Simulation summary

According to DFT (LDA), a freestanding sheet of MoSe2 (+0.75% biaxial strain in its plane) has a harmonic mean of the directional hole effective masses of 0.597 m_0.

According to WC, Fe3LaSi2 (P6/mmm) (remark: not the ground state) has a D(E) averaged from about 0.2 eV below to about 0.2 eV above EF of 1.138 states/eV per atom, a degree of spin polarisation around EF of -61.05 % and a largest on-site spin moment of 1.265 Bohr magnetons.

At the DFT-PBE level, Zn5Sn (R32) (at 15 GPa) shows a volume of 15.3 A^3/atom.

According to DFT (LDA), TaS2 (R-3m) (remark: doubtful: it includes the strain energy of another functional's geometry) has an E − E_2H of 34.76 meV per atom.